DFT results

With HSE06, we obtain for the (001) surface of ZrCuGe in P4/nmm (6.7 Å film) a density of states within about 0.2 eV of the Fermi level of 0.624 states/eV per atom.

With PBEsol+DMFT, we obtain for orthorhombic Co<sub>3</sub>Si in Cmcm a largest lasting moment of a d shell in the paramagnet of 0.792 μB, a largest instantaneous moment of a d shell of 1.580 μB and a mass enhancement of the quasiparticles of 1.940.

With r²SCAN, we obtain for monoclinic ordered Ta<sub>0.5</sub>Nb<sub>0.5</sub>Mo<sub>5</sub> in C2/m a transverse speed of sound in a polycrystal of 3.333 km/s and an elastic Debye temperature of 440.4 K.

Calculations on the (10-10) face of trigonal Ni<sub>3</sub>Sr<sub>2</sub> in P-3m1 (3.5 Å thick layer) with TM yield a density of states within about 0.2 eV of the Fermi level of 0.996 states/eV per atom, a spin polarisation near the Fermi level of -35.62 % and a largest spin moment on one atom of 0.515 μB.

With HSE06, we obtain for neutral antisite Si on the Sc sublattice in V-phase AlSc<sub>2</sub>Si<sub>2</sub> (calculated in a cell of 30 atoms) a density of states within about 0.4 eV of the Fermi level of 0.299 states/eV per atom.

Calculations on hexagonal CrNbSi in P-62m with PBEsol yield a density of states within about 0.2 eV of the Fermi level of 0.541 states/eV per atom.

Calculations on a neutral N monovacancy in tetragonal CoScBN in P4/nmm (supercell size: 32 atoms, reference: pure elements) with HSE06 (remark: doubtful: it includes the strain energy of another functional's geometry) yield a defect formation energy of 3.24 eV.

Calculations on Ge substituting for Sn in ZnIn2SnO6 in R3 (1 in 7) with PET-OMat-S+D3(BJ) (machine-learned potential) yield a substitution energy of 0.16 eV.

Calculations on an Al atom occupying a Si lattice site (4-fold site) in rhombohedral PdCoGe<sub>2</sub>Si<sub>2</sub> in R3m (on 1 of 8 sublattice sites) with PBEsol yield a density of states within about 0.4 eV of the Fermi level of 0.283 states/eV per atom.

Calculations on monoclinic In₂TlN₃O₆ in C2 with r²SCAN (remark: doubtful) yield a hole mass (harmonic mean over directions) of 1.200 m_e.

With N12-SX, we obtain for the (110) face of orthorhombic VMgO<sub>3</sub> in Cmcm (14.0 Å thick layer) a largest spin moment on one atom of 0.965 μB.

Calculations on the (11-20) face of rhombohedral Ga<sub>3</sub>InN<sub>2</sub>As<sub>2</sub> in R3m (9.1 Å thick layer) with PBEsol yield a mean distance to the nearest neighbour of 2.157 Å, a distance between the film's outermost nuclei of 9.085 Å and a shortest distance between two atoms of 1.863 Å.

With HISS, we obtain for the (11-20) surface of GaAl2N2P in P3m1 (8.3 Å film) a calculated smallest direct gap of 1.813 eV.

With HSE06, we obtain for the (110) face of tetragonal ordered YGa<sub>0.2</sub>Al<sub>0.8</sub> in P4/mmm (5.0 Å thick layer) a calculated band gap of 0.00 eV.

With HISS, we obtain for a (10-11) film of SiO2 (about 14 Å thick) an ionization energy of 8.78 eV.

Calculations on the (110) face of tetragonal Zn<sub>3</sub>Zr<sub>2</sub>Hf in P4/mmm (9.3 Å thick layer) with PBEsol yield a density of states within about 0.2 eV of the Fermi level of 0.950 states/eV per atom.

With HISS, we obtain for Ca substituting for Pb in UPbO4 in Pbcm (1 in 4) a calculated widest gap near the Fermi level of 4.208 eV and a calculated gap between filled and empty levels of 4.208 eV.

With PBEsol, we obtain for the (010) face of orthorhombic Al<sub>5</sub>GaCo<sub>6</sub> in Cmmm (12.0 Å thick layer) a surface energy of 2.37 J/m2.

Calculations on As substituting for Al in NiAl2O4 in Fd-3m (25% As) with r²SCAN yield a lattice constant a of 8.275 Å, a mean distance from the doped site to its 6 nearest neighbours of 2.120 Å and a change in volume per atom of 7.688 %.

Calculations on Y6ZnTe3S2 in C2/m with optB88-vdW yield a density of states within about 0.4 eV of the Fermi level of 0.445 states/eV per atom.

Calculations on a neutral Sn monovacancy (site 2 of 3) in tetragonal Sn<sub>4</sub>Ni<sub>3</sub>PdSr<sub>2</sub> in P-4m2 (calculated in a cell of 30 atoms) with HSE06 yield a density of states within about 0.4 eV of the Fermi level of 0.514 states/eV per atom.

Calculations on Mg2Au3Ag4 in C2/m with PET-OMat-S (machine-learned potential) yield a bulk modulus of 90 GPa.

With HSE06, we obtain for the (100) surface of SrCa2Zn2 in Cmmm (4.4 Å film) a work function of 2.76 eV.

With r²SCAN, we obtain for a neutral V vacancy (site 3 of 4) in ZrTa3V8 in P3m1 (36-atom cell) (remark: doubtful: the result may have an error that comes from the set-up or the analysis) a mean outward shift of the defect site's first shell of neighbours of -0.033 Å.